DFT results

HSE06 run on ordered Ta0.25Nb0.75Al3 [P2/m], neutral Ta-on-Al antisite defect (site 3 of 6), 32-atom cell, from the pure elements (remark: doubtful: it includes the strain energy of another functional's geometry) finished: defect formation enthalpy ΔH_f = 1.94 eV
HSE06 run on PtSrH4 [Immm], (001) slab, 3.5 Å film finished: computed lowest direct bandgap = 2.661 eV